Simulation summary

At the one-shot HSE06 on r2SCAN+rVV10 orbitals and geometries level, a free-standing (100) film of 6 cation layers cut from monoclinic (P21/c) HfO2 (with 2 × (O replaced by NH) on each face per 27 Å² cell) (remark: this method missed its lab check; sensitive to the arrangement of H; the k-mesh can miss a band edge) shows an IE from the bulk valence band edge (two-face mean) of 6.90 eV.

According to r2SCAN+rVV10, a free-standing (100) film of 6 cation layers cut from polar orthorhombic (Pca21) ZrO2 (polar axis c, with 4 H2O taken up on each face per 26 Å² cell) (remark: not checked against measurements; some molecules are loosely bound and turn easily; sensitive to the arrangement of H; the k-mesh can miss a band edge) has an ionization energy (IE) on the side with the higher vacuum energy of 7.37 eV, an ionization energy of the surface with the lower vacuum level of 5.81 eV, an electron affinity (E_vac − EC), higher-E_vac face of 2.84 eV, a χ (surface with lower E_vac) of 1.28 eV and a computed bandgap energy (counting any surface states) of 4.53 eV.